Calculated properties

We ran r²SCAN+U on Sr2NiIrO6 (P21/c) and found that its energy above the ground-state hull is 0.0 meV per atom, its crystal density is 7.12 g/cc and its formation energy with SOC is -2.022 eV/atom. When cubic UKCs2Cl6 (Fm-3m) is calculated with r²SCAN+U, the energy above the ground-state hull is 21 meV per atom and the crystal density is 3.36 g/cc.